Computed values

Calculations on Os₂As₂TeSe in #2 with PBEsol yield a directionally averaged hole effective mass (harmonic mean) of 0.577 mₑ. Calculations on GaB2N2P in P3m1 with MN15 yield a calculated minimum vertical band gap of 3.100 eV.